Calculated properties

crystal & space group & case & theory & remark & result \\
\hline
orthorhombic TiSi$_{2}$ & Fddd, orthorhombic & freestanding NW (wire axis ∥ [100], D = 0.47 nm), with a the shortest axis and c the longest, 6 atoms per repeat, as Ti2Si4 & RPBE on rescaled r2SCAN geometries & this method missed its lab check on elements' work functions; partly reconstructed from the ideal cut & work function 3.85 eV \\
PF$_{3}$ on CoSi(100) with mixed Co/Si termination & - & 1.17 nm² cell & rev-vdW-DF2 & at best metastable in rev-vdW-DF2; a forced packing, past saturation & work function for an areal density of 6.0 adsorbates per nm² 5.58 eV; mean Bader partial charge summed over each adsorbate, at 6.0 adsorbates per square nanometer -0.05 e \\
pseudomorphic Nb on bare θ-TaN(0001), ending in Ta & - & 3 monolayers & r2SCAN+rVV10 & the slab's magnetism may be an artefact & work function Φ 4.74 eV; shortest bond from the contact layer to a substrate Ta atom 2.85 Å; atoms-in-molecules (AIM) charge per atom of the first layer 0.08 e; absolute value of the Hirshfeld-projected spin moment per atom, top layer 0.00 μB; top-layer d-band center, ε$_{d}$ − E$_{F}$ 0.92 eV \\
hexagonal Ru & P6$_{3}$/mmc, hexagonal & freestanding (10-10) thin film (t = 1.88 nm), 16 atomic layers, both faces Ru-terminated and cut 0.78 Å above the next layer & RPBE on rescaled r2SCAN geometries & this method missed its lab check on elements' work functions & work function 4.60 eV \\
CH on Ir(111) & - & 1.03 nm² cell & rev-vdW-DF2 & - & work function for an areal density of 1.0 adsorbates per nm² 5.52 eV; mean Bader partial charge summed over each adsorbate, at 1.0 adsorbates per square nanometer -0.31 e; work function for an areal density of 3.9 adsorbates per nm² 4.89 eV; mean Bader partial charge summed over each adsorbate, at 3.9 adsorbates per square nanometer -0.31 e; work function for an areal density of 5.8 adsorbates per nm² 4.53 eV; mean Bader partial charge summed over each adsorbate, at 5.8 adsorbates per square nanometer -0.30 e \\
pseudomorphic Ag/Pd(111) & - & 1 monolayer & r2SCAN+rVV10 & the slab's magnetism may be an artefact & work function Φ 4.68 eV; shortest bond from the contact layer to a substrate Pd atom 2.82 Å; atoms-in-molecules (AIM) charge per atom of the first layer 0.05 e; absolute value of the Hirshfeld-projected spin moment per atom, top layer 0.01 μB; top-layer d-band center, ε$_{d}$ − E$_{F}$ -4.25 eV \\
layer of Si adatoms on the Al-terminated (001) surface of θ-phase CuAl$_{2}$ & - & 1.46 nm² cell & rev-vdW-DF2 & at best metastable in rev-vdW-DF2 & work function for an areal density of 16.4 adsorbates per nm² 4.60 eV; mean Bader partial charge summed over each adsorbate, at 16.4 adsorbates per square nanometer -0.33 e; work function for an areal density of 17.8 adsorbates per nm² 4.60 eV; mean Bader partial charge summed over each adsorbate, at 17.8 adsorbates per square nanometer -0.30 e \\
tetragonal Al$_{3}$Ti & I4/mmm, tetragonal & freestanding NW (wire axis ∥ [100], D = 0.79 nm), D022 structure, 12 atoms per repeat, as Al9Ti3 & r2SCAN & this method missed its lab check on elements' work functions; magnetic here, unlike the bulk, perhaps spuriously & work function 3.81 eV \\
cubic RuAl & Pm-3m, cubic & freestanding (100) thin film (t = 3.13 nm), 21 atomic layers, both faces Al-terminated & RPBE on rescaled r2SCAN geometries & this method missed its lab check on elements' work functions & work function 3.13 eV \\
Al(111) surface carrying 14.5 adsorbed fluorine atoms per nm², with no termination before adsorption & - & 0.83 nm² cell & RPBE//r2SCAN+rVV10 & a rebuilt layer, which a real surface needn't reach; r2SCAN+rVV10 missed its lab check on level shifts & work function Φ 5.26 eV; Δφ vs. the unmodified surface 1.24 eV \\
bare TiN(100) following fluorine adsorption, 22.4 × 10¹⁴ cm⁻² F added & - & 0.71 nm² cell & rev-vdW-DF2//r2SCAN+rVV10 & a rebuilt layer, which a real surface needn't reach; the slab may be too thin & work function Φ 7.63 eV; Δφ vs. the unmodified surface 4.44 eV \\
adsorbed layer of ethylbenzene (PhEt) molecules on the (111) face of Mo & - & 1.2 nm² cell, PhEt: ethylbenzene & rev-vdW-DF2 & - & work function for an areal density of 0.8 adsorbates per nm² 3.68 eV; mean Bader partial charge summed over each adsorbate, at 0.8 adsorbates per square nanometer -1.12 e; work function for an areal density of 1.7 adsorbates per nm² 3.40 eV; mean Bader partial charge summed over each adsorbate, at 1.7 adsorbates per square nanometer -1.09 e; work function for an areal density of 2.5 adsorbates per nm² 3.23 eV; mean Bader partial charge summed over each adsorbate, at 2.5 adsorbates per square nanometer -0.93 e \\
an adlayer of CH3C on Si-terminated hexagonal MoSi2(10-11) & - & 1.07 nm² cell & rev-vdW-DF2 & the surface itself rearranges & work function for an areal density of 7.5 adsorbates per nm² 3.86 eV; mean Bader partial charge summed over each adsorbate, at 7.5 adsorbates per square nanometer -1.78 e; work function for an areal density of 8.4 adsorbates per nm² 3.87 eV; mean Bader partial charge summed over each adsorbate, at 8.4 adsorbates per square nanometer -1.73 e; work function for an areal density of 9.4 adsorbates per nm² 3.79 eV; mean Bader partial charge summed over each adsorbate, at 9.4 adsorbates per square nanometer -1.69 e \\
Os & P63/mmc & free-standing 0.63 nm diameter [2-1-10] nanowire, 6 atoms per repeat & PBEsol on rescaled r2SCAN geometries & this method missed its lab check on elements' work functions & work function 4.88 eV \\
pseudomorphic Pd/Pt(100) & - & 1 monolayer & r2SCAN+rVV10 & - & work function Φ 5.09 eV; shortest bond from the contact layer to a substrate Pt atom 2.74 Å; atoms-in-molecules (AIM) charge per atom of the first layer 0.02 e; absolute value of the Hirshfeld-projected spin moment per atom, top layer 0.13 μB; top-layer d-band center, ε$_{d}$ − E$_{F}$ -1.90 eV \\
hexagonal WC & P-6m2, hexagonal & freestanding (0001) thin film (t = 0.71 nm), 5 atomic layers, both faces W-terminated & PBEsol on rescaled r2SCAN geometries & this method missed its lab check on elements' work functions & work function 4.95 eV \\
Al(CH$_{3}$) on Ni(111) & - & 0.85 nm² cell & rev-vdW-DF2 & - & work function for an areal density of 1.2 adsorbates per nm² 4.85 eV; mean Bader partial charge summed over each adsorbate, at 1.2 adsorbates per square nanometer 1.15 e; work function for an areal density of 3.5 adsorbates per nm² 4.48 eV; mean Bader partial charge summed over each adsorbate, at 3.5 adsorbates per square nanometer 1.14 e; work function for an areal density of 4.7 adsorbates per nm² 4.39 eV; mean Bader partial charge summed over each adsorbate, at 4.7 adsorbates per square nanometer 1.13 e \\
Li adatom on free-standing graphene with a divacancy having 4 edge C atoms substituted by N & - & where it lands, in a periodic sheet of 70 atoms & r2SCAN+rVV10 & - & work function Φ from the vacuum level on the atom's side 4.14 eV \\
atomic Ta adlayer on N-terminated ε-TaN(10-11) & - & 1.12 nm² cell & rev-vdW-DF2 & at best metastable in rev-vdW-DF2 & work function for an areal density of 15.2 adsorbates per nm² 4.20 eV; mean Bader partial charge summed over each adsorbate, at 15.2 adsorbates per square nanometer 0.20 e; work function for an areal density of 16.1 adsorbates per nm² 4.42 eV; mean Bader partial charge summed over each adsorbate, at 16.1 adsorbates per square nanometer 0.16 e \\
cubic Cu & Fm-3m, cubic & freestanding (100) thin film (t = 1.07 nm), 6 atomic layers & r2SCAN & this method missed its lab check on elements' work functions & work function 4.51 eV \\
adsorbed CH$_{3}$O on the Ru/Si-terminated (110) surface of CsCl-type RuSi & - & 0.97 nm² cell & rev-vdW-DF2 & the surface itself rearranges & work function for an areal density of 9.3 adsorbates per nm² 3.47 eV; mean Bader partial charge summed over each adsorbate, at 9.3 adsorbates per square nanometer -0.79 e \\
adsorbed layer of CHC on Si-terminated CoSi$_{2}$(111) & - & 1.12 nm² cell & rev-vdW-DF2 & - & work function for an areal density of 4.5 adsorbates per nm² 4.24 eV; mean Bader partial charge summed over each adsorbate, at 4.5 adsorbates per square nanometer -1.40 e; work function for an areal density of 5.4 adsorbates per nm² 3.90 eV; mean Bader partial charge summed over each adsorbate, at 5.4 adsorbates per square nanometer -1.26 e; work function for an areal density of 6.3 adsorbates per nm² 3.61 eV; mean Bader partial charge summed over each adsorbate, at 6.3 adsorbates per square nanometer -1.12 e \\
W(110) surface carrying 4.7 adsorbed fluorine atoms per nm², with no termination before adsorption & - & 0.85 nm² cell & RPBE//r2SCAN+rVV10 & r2SCAN+rVV10 missed its lab check on level shifts & work function Φ 4.74 eV; Δφ vs. the unmodified surface 0.10 eV \\
adsorbed layer of Ta atoms on Si-terminated TaSi$_{2}$(10-12) & - & 1.53 nm² cell & rev-vdW-DF2 & the surface itself rearranges; lies above a mixture of thinner and denser layers in rev-vdW-DF2; may be far too high, as forms that rebuild the surface were set aside & work function for an areal density of 5.9 adsorbates per nm² 4.14 eV; mean Bader partial charge summed over each adsorbate, at 5.9 adsorbates per square nanometer 0.60 e; work function for an areal density of 9.8 adsorbates per nm² 4.00 eV; mean Bader partial charge summed over each adsorbate, at 9.8 adsorbates per square nanometer 0.46 e; work function for an areal density of 15.7 adsorbates per nm² 4.39 eV; mean Bader partial charge summed over each adsorbate, at 15.7 adsorbates per square nanometer 0.28 e \\